PET-OMat-S (machine-learned potential) run on Cd2Hg2STe3 (P1), neutral Hg vacancy (next to 2 S and 2 Te), 32-atom cell, from the pure elements finished: defect formation enthalpy ΔH_f = 1.52 eV
r²SCAN+D4 run on InAl7P5As3 (Cm, no. 8), neutral Cu interstitial (Cu_i), supercell size: 32 atoms, reference: pure elements (remark: doubtful: it includes the strain energy of another functional's geometry) finished: defect formation enthalpy ΔH_f = 2.18 eV
DFT-PBEsol run on InMnTiS3 (Cmcm, no. 63), neutral In-on-Ti antisite (InTi), supercell size: 36 atoms, reference: pure elements (remark: not the ground state) finished: defect formation enthalpy ΔH_f = 3.92 eV
DFT (LDA) run on Cu7BiO12 (Im-3), neutral O vacancy, 40-atom cell, from the pure elements (remark: doubtful: it includes the strain energy of another functional's geometry) finished: defect formation enthalpy ΔH_f = 1.36 eV
r²SCAN+D3(BJ)-ATM run on Ti2Mo2C3 (R-3m, no. 166), neutral Mo vacancy defect (VMo), supercell size: 28 atoms, reference: pure elements finished: defect formation enthalpy ΔH_f = 4.29 eV
DFT-r2SCAN run on Ga3Al3As2Sb4 (Pmm2), neutral Ga-on-Sb antisite (site 1 of 3), 24-atom cell, from the pure elements (remark: doubtful) finished: defect formation enthalpy ΔH_f = 1.74 eV
MS2 run on Cd3Zn3SSe5 (P1), neutral S interstitial, 24-atom cell, from the pure elements (remark: doubtful: it includes the strain energy of another functional's geometry) finished: defect formation enthalpy ΔH_f = 1.31 eV
N12 run on Hf2IrAl8 (P4/mmm, no. 123), neutral C interstitial (C_i), supercell size: 33 atoms, reference: pure elements (remark: doubtful: it includes the strain energy of another functional's geometry) finished: defect formation enthalpy ΔH_f = 0.64 eV
DFT (LDA) run on Hf4ZrS6Se4 (P3m1, no. 156), neutral Zr-on-Hf antisite (ZrHf) (site 2 of 4), supercell size: 45 atoms, reference: pure elements (remark: doubtful: it includes the strain energy of another functional's geometry) finished: defect formation enthalpy ΔH_f = -0.04 eV
r²SCAN+SOC run on Sc2AgGa (Fm-3m, no. 225), neutral Sc-on-Ga antisite (ScGa), supercell size: 32 atoms, reference: pure elements (remark: doubtful: it includes the strain energy of another functional's geometry) finished: defect formation enthalpy ΔH_f = 2.85 eV
SCAN+rVV10 run on W3MoS4Se2Te2 (P3m1, no. 156), neutral Mo vacancy defect (VMo), supercell size: 48 atoms, reference: pure elements (remark: doubtful: it includes the strain energy of another functional's geometry) finished: defect formation enthalpy ΔH_f = 6.38 eV
DFT-PBEsol run on CsAgC2 (P4_2/mmc, no. 131), neutral O interstitial (O_i), supercell size: 32 atoms, reference: pure elements finished: defect formation enthalpy ΔH_f = -1.83 eV